## AgSrGe (P-6m2)
r2SCAN results
shear modulus of elasticity: 25 GPa
Young's modulus: 64 GPa

## Cu3Tl2O4 (C2/m)
r2SCAN+rVV10 results
formation energy per atom: -0.60 eV atom⁻¹